First-principles data

Compound; System; Theory; Remark; Harmonic vibrational wavenumber ν̃ [1/cm]
pristine Si(100) in the p(2×2) asymmetric-dimer structure; "band of the Si-Cl stretch of Cl bonded to Si (mixed with the motion of the slab's own bonds; one mode per cell) at the reacting site after the step MoO2Cl2 → MoO2Cl* + Cl*, 1.2 nm² cell"; r2SCAN+rVV10; the product may have lower forms; 533